When W2TiMoSe8 (Pmm2, orthorhombic) (+1.5% shear strain between [010] and [100]) is calculated with MS-B86bl, the DOS near E_F (about ±0.4 eV) is 0.321 states/eV per atom.
We ran DFT-PBEsol on Li2PtSn (F-43m, cubic) and found that its ΔE_f is -0.66 eV atom⁻¹.
We ran r²SCAN+SOC on MnRh4 (I4/m, tetragonal) (remark: not the ground state) and found that its net magnetic moment μ is 0.65 μB/atom.
We ran rVV10 on WOCl4 (tungsten oxytetrachloride) (I4, tetragonal) (+1% biaxial strain in the (001) plane) (remark: without LO-TO splitting) and found that its highest optical phonon frequency at Γ is 765 cm^-1.
When Ti2N (dititanium nitride) (R-3m, rhombohedral) (on the lattice of Mo2N) is calculated with DFT-r2SCAN (remark: without LO-TO splitting), the highest optical phonon frequency at Γ is 644 cm^-1.
We ran PET-OMat-S (machine-learned potential) on Li7O2Cl3 (I4/mmm, tetragonal) (remark: without LO-TO splitting) and found that its highest optical phonon frequency at Γ is 584 cm^-1.
When Y3C2 (R-3m, rhombohedral) is calculated with HSE06+D3(BJ) (remark: without LO-TO splitting), the highest optical phonon frequency at Γ is 572 cm^-1.
We ran DFT-r2SCAN on LaZnAl (Imm2, orthorhombic) (+2% biaxial strain in the (001) plane) and found that its volume is 23.5 Å³/atom.
We ran vdW-DF-cx on Ba2CaSb2 (P-3m1, trigonal) and found that its harmonic average of the effective mass of holes over crystal directions is 0.255 m_0, its Hill shear modulus is 7.45 GPa, its Hill Young's modulus E_H is 20.62 GPa, its C11 is 40.29 GPa and its C12 is 29.62 GPa.
When CuAgSe4O10 (P-1, triclinic) is calculated with rVV10 (remark: doubtful: the cells may be in different spin or electronic states, so their differences needn't come from the stated change), the Γ-point frequency of the computational cell's topmost phonon branch is 757.9 cm^-1.
When Li5PS (P4/mmm, tetragonal) (+1.6% uniaxial strain along [001], other dimensions held) is calculated with vdW-DF-cx, the E_strain is 0.635 meV per atom and the stress along the uniaxial loading direction (positive for tension) is 1.114 GPa.
We ran DFT-PBEsol on K2CdGeS4 (C2, monoclinic) and found that its bulk modulus B is 26 GPa.